First-principles data

At the DFT (r2SCAN) level, ScBe3AlC3 (space group R3m) shows a density of 3.10 g/cm³, an energy above competing phases of 48 meV/atom and a cohesive energy of 5.63 eV/atom. According to DFT (r2SCAN), the (102) surface of Mn2BeAs2 (space group P42/nmc) has a surface energy of 0.62 J/m2. At the DFT (r2SCAN) level, the (-221) surface of Mn2Fe5 (space group P-1) shows a work function of 4.58 eV. At the r²SCAN+U level, FeMoO3 (space group C2/m) shows a calculated band gap of 0.99 eV. According to r²SCAN+U, HfV4O6 (space group C2/m) has a shear modulus of 91 GPa and a Young's modulus of 227 GPa. According to hybrid DFT (HSE06), Cs4PH2I3 (space group Fmm2) has a calculated band gap of 3.19 eV. According to DFT (r2SCAN), Cr2Si (space group Pnma) has a density of 5.50 g/cm³, an energy above competing phases of 87 meV/atom, a cohesive energy of 3.99 eV/atom and a states at Fermi level of 0.50 per eV per atom. According to DFT (r2SCAN), the MAX-phase Ti2AlN (10-10) surface has a surface energy of 1.87 J/m2. According to DFT (r2SCAN), Cd3IrO6 (space group R-3) has a calculated least direct gap of 0.61 eV. At the r²SCAN+U level, La2NiMnO6 (lanthanum nickel manganese oxide) (space group P2_1/m) shows a volume of 11.7 Å³/atom. At the r²SCAN+DMFT at 600 K with a fixed double counting level, Mg7Mn4AlH24 (space group P-42m) (double counting: fixed, bands: r2scan, kelvin: 600) shows a magnetic ions' share of the states at the poorer edge of the gap by DMFT, taken as 0 if there is no gap or a wide band sets it of 0.00 %. At the DFT (r2SCAN) level, Zn3In2N4 (space group I-4) shows a density of 6.21 g/cm³, an energy above competing phases of 149 meV/atom and a cohesive energy of 3.06 eV/atom.